Simulation summary

When P<sub>Si</sub>–Vac<sub>C</sub> in 4H-SiC [P6<sub>3</sub>mc] (4H polytype, charge +2, spin 1/2, on the quasi-cubic site of C and the quasi-cubic site of Si, about C3v symmetry, nucleus: C with 1 P at 1.81 Å and 3 Si at 1.91 to 1.93 Å, 1.81 Å from the atom with the most spin, mean of 3 alike) is calculated with HSE, the isotropic HFCC for ¹³C is 20.9 MHz, the dipolar part of the ¹³C hyperfine interaction, (A∥ − A<sub>iso</sub>)/2 is 5.21 MHz, the net spin within the atom's Voronoi cell is 0.050 electrons, the s-orbital spin population in the atom's PAW sphere is 0.004 electrons and the PAW-sphere p spin population of the atom is 0.024 electrons.

When Mg on C's site in C [Fd-3m] (charge 0, spin 1, about C3v symmetry, nucleus: C with 4 C at 1.53 to 1.54 Å, 3.7 Å from the atom with the most spin, mean of 6 alike) is calculated with HSE, the isotropic HFCC for ¹³C is 2.77 MHz, the dipolar part of the ¹³C hyperfine interaction, (A∥ − A<sub>iso</sub>)/2 is 0.77 MHz, the net spin within the atom's Voronoi cell is 0.009 electrons, the s-orbital spin population in the atom's PAW sphere is 0.001 electrons and the PAW-sphere p spin population of the atom is 0.006 electrons.

When C on O's site in MgO [Fm-3m] (charge +2, spin 1, about C2v symmetry, nucleus: C with 1 O at 1.39 Å and 4 Mg at 2.10 to 2.30 Å, part of the defect and with the most spin) is calculated with PBEsol on HSE06 geometries (remark: this charge is never the stable one), the isotropic HFCC for ¹³C is 39.2 MHz, the dipolar part of the ¹³C hyperfine interaction, (A∥ − A<sub>iso</sub>)/2 is -33.0 MHz and the net spin within the atom's Voronoi cell is 1.243 electrons.

We ran PBEsol on HSE06 geometries on C on O's site next to C on O's site in alpha-quartz SiO2 [P3221] (charge +1, spin 1/2, about C1 symmetry, nucleus: C with 1 C at 1.30 Å and 2 Si at 1.82 to 1.88 Å, part of the defect, 1.3 Å from the atom with the most spin) (remark: this charge is never the stable one) and found that its isotropic HFCC for ¹³C is -12.1 MHz, its dipolar part of the ¹³C hyperfine interaction, (A∥ − A<sub>iso</sub>)/2 is 22.9 MHz and its net spin within the atom's Voronoi cell is 0.216 electrons.